a free-standing (011) slab of polar orthorhombic (Pca21) ZrO<sub>2</sub> with 4 cation layers (c-axis polarization, per 38 Å² cell: 1 extra OH⁻ on the positive side, 1 extra H⁺ on the negative side) was studied in PBEsol on r²SCAN+rVV10 geometries (remark: not checked against measurements; rough, as the bare film leaves this phase), where its H<sub>2</sub>O uptake energy of the bare film, normalised to the number of charge pairs placed on its faces (negative if favourable) equals -0.602 eV.

a free-standing (001) slab of polar orthorhombic (Pca21) HfO<sub>2</sub> with 6 cation layers (bulk P ∥ c, 2 H<sub>2</sub>O/face taken up in a 26 Å² cell, P+ and P− faces as cut) was studied in LDA on r²SCAN+rVV10 geometries (remark: the same calculation in r2SCAN+rVV10 missed its lab check; the film left that phase as it relaxed, and what it became depends on the search; rough, as the bare film leaves this phase), where its reaction energy per H<sub>2</sub>O taken up by the bare film (negative if exothermic) equals -2.075 eV.